Calculated properties

PBEsol+DMFT gives Ag₂TiInO₄ (space group #12) (at the lattice parameters of Ag₂CrInO₄) a largest lasting moment of a d shell in the paramagnet of 0.823 μB, a largest instantaneous moment of a d shell of 1.334 μB and a mass enhancement of the quasiparticles of 4.556. PBEsol+DMFT predicts that LiCo₂GaSe₄ (space group #121) has a largest lasting moment of a d shell in the paramagnet of 2.858 μB and a largest instantaneous moment of a d shell of 2.889 μB. PBEsol+DMFT gives MgHfNi₄ (space group #216) a largest lasting moment of a d shell in the paramagnet of 0.064 μB, a largest instantaneous moment of a d shell of 1.004 μB and a mass enhancement of the quasiparticles of 1.355. PBEsol+DMFT predicts that GeNbSi₂C₃Sn (space group #8) has a largest lasting moment of a d shell in the paramagnet of 0.493 μB, a largest instantaneous moment of a d shell of 1.703 μB and a mass enhancement of the quasiparticles of 1.504. PBEsol+DMFT gives TaCoIrAl (space group #47) (at the lattice parameters of TaRuIrAl) a largest lasting moment of a d shell in the paramagnet of 0.673 μB, a largest instantaneous moment of a d shell of 1.528 μB and a mass enhancement of the quasiparticles of 1.872. PBEsol+DMFT predicts that BaFeRhP₂ (space group #119) (uniaxial strain ε = +1% along [001]) has a largest lasting moment of a d shell in the paramagnet of 0.172 μB, a largest instantaneous moment of a d shell of 1.752 μB and a mass enhancement of the quasiparticles of 1.207. PBEsol+DMFT predicts that Ti₂Cu₃Ga (space group #166) has a largest lasting moment of a d shell in the paramagnet of 0.771 μB, a largest instantaneous moment of a d shell of 1.780 μB and a mass enhancement of the quasiparticles of 1.633. PBEsol+DMFT predicts that MnV₂S₄ (space group #2) (at the lattice parameters of MnCr₂S₄) has a largest lasting moment of a d shell in the paramagnet of 4.281 μB and a largest instantaneous moment of a d shell of 4.376 μB. PBEsol+DMFT gives Sc2TiSe4 (space group Cmmm) a largest lasting moment of a d shell in the paramagnet of 0.824 μB, a largest instantaneous moment of a d shell of 1.673 μB and a mass enhancement of the quasiparticles of 1.713. PBEsol+DMFT gives TiO (space group P-62m) a largest lasting moment of a d shell in the paramagnet of 0.048 μB, a largest instantaneous moment of a d shell of 1.476 μB and a mass enhancement of the quasiparticles of 1.218. PBEsol+DMFT gives Rh2In2Sn (space group P-3m1) a largest lasting moment of a d shell in the paramagnet of 0.049 μB, a largest instantaneous moment of a d shell of 1.133 μB and a mass enhancement of the quasiparticles of 1.078. PBEsol+DMFT predicts that CuTi₂Sb₃ (space group #115) has a largest lasting moment of a d shell in the paramagnet of 0.256 μB, a largest instantaneous moment of a d shell of 1.667 μB and a mass enhancement of the quasiparticles of 1.218. PBEsol+DMFT gives PdCl₄ (space group #109) a largest lasting moment of a d shell in the paramagnet of 0.023 μB and a largest instantaneous moment of a d shell of 1.063 μB. PBEsol+DMFT gives PdSe₂F (space group #20) (under uniaxial strain of +3% in the [100] direction, other dimensions fixed) a largest lasting moment of a d shell in the paramagnet of 0.149 μB, a largest instantaneous moment of a d shell of 1.007 μB and a mass enhancement of the quasiparticles of 1.185. PBEsol+DMFT predicts that MnCN₂ (space group #166) has a largest lasting moment of a d shell in the paramagnet of 4.765 μB and a largest instantaneous moment of a d shell of 4.790 μB. PBEsol+DMFT predicts that Rb2MnI4 (space group I4/mmm) has a largest lasting moment of a d shell in the paramagnet of 4.860 μB and a largest instantaneous moment of a d shell of 4.874 μB. PBEsol+DMFT predicts that MnSiO₃ (space group #51) (remark: not the ground state) has a largest lasting moment of a d shell in the paramagnet of 4.831 μB and a largest instantaneous moment of a d shell of 4.848 μB. PBEsol+DMFT predicts that Ti3Mn2Fe (space group P4/mmm) has a largest lasting moment of a d shell in the paramagnet of 0.425 μB, a largest instantaneous moment of a d shell of 1.939 μB and a mass enhancement of the quasiparticles of 1.381. PBEsol+DMFT gives LaNi₂ (space group #227) (at the lattice parameters of LaRh₂) a largest lasting moment of a d shell in the paramagnet of 0.084 μB, a largest instantaneous moment of a d shell of 1.033 μB and a mass enhancement of the quasiparticles of 1.412. PBEsol+DMFT predicts that paramontroseite VO₂ (-2.4% isotropic strain within the (010) plane) has a largest lasting moment of a d shell in the paramagnet of 0.692 μB, a largest instantaneous moment of a d shell of 1.585 μB and a mass enhancement of the quasiparticles of 2.080. PBEsol+DMFT predicts that antiperovskite Mn₃PtN (space group #221) (remark: not the ground state) has a largest lasting moment of a d shell in the paramagnet of 3.557 μB and a largest instantaneous moment of a d shell of 3.731 μB. PBEsol+DMFT gives PtPdNi4 (space group F-43m) a largest lasting moment of a d shell in the paramagnet of 0.544 μB, a largest instantaneous moment of a d shell of 1.043 μB and a mass enhancement of the quasiparticles of 2.820. PBEsol+DMFT gives MnHfF6 (space group R-3) (on the lattice of MnTiF6) a largest lasting moment of a d shell in the paramagnet of 4.908 μB and a largest instantaneous moment of a d shell of 4.918 μB. PBEsol+DMFT gives TaNb3B4 (space group Cm) a largest lasting moment of a d shell in the paramagnet of 0.057 μB, a largest instantaneous moment of a d shell of 1.682 μB and a mass enhancement of the quasiparticles of 1.051. PBEsol+DMFT gives RuRh₂In (space group #225) a largest lasting moment of a d shell in the paramagnet of 1.635 μB and a largest instantaneous moment of a d shell of 2.132 μB. PBEsol+DMFT gives Rh2Ni3 (space group I4/mmm) a largest lasting moment of a d shell in the paramagnet of 0.289 μB, a largest instantaneous moment of a d shell of 1.267 μB and a mass enhancement of the quasiparticles of 1.715. PBEsol+DMFT predicts that MgMnCo₄Au₂N₂ (space group #139) has a largest lasting moment of a d shell in the paramagnet of 3.385 μB and a largest instantaneous moment of a d shell of 3.575 μB. PBEsol+DMFT gives TiZn₂Ge (space group #123) (at the lattice parameters of HfZn₂Ge) a largest lasting moment of a d shell in the paramagnet of 0.199 μB, a largest instantaneous moment of a d shell of 1.712 μB and a mass enhancement of the quasiparticles of 1.184. PBEsol+DMFT predicts that ZnNi₂Ga (space group #123) has a largest lasting moment of a d shell in the paramagnet of 0.071 μB, a largest instantaneous moment of a d shell of 0.951 μB and a mass enhancement of the quasiparticles of 1.302. PBEsol+DMFT gives RuPt₂ (space group #139) a largest lasting moment of a d shell in the paramagnet of 0.295 μB, a largest instantaneous moment of a d shell of 1.615 μB and a mass enhancement of the quasiparticles of 1.167. PBEsol+DMFT gives Ti5NbRh2 (space group P-4m2) a largest lasting moment of a d shell in the paramagnet of 0.213 μB, a largest instantaneous moment of a d shell of 1.753 μB and a mass enhancement of the quasiparticles of 1.195. PBEsol+DMFT predicts that FeS (space group #194) has a largest lasting moment of a d shell in the paramagnet of 0.482 μB, a largest instantaneous moment of a d shell of 1.725 μB and a mass enhancement of the quasiparticles of 1.620.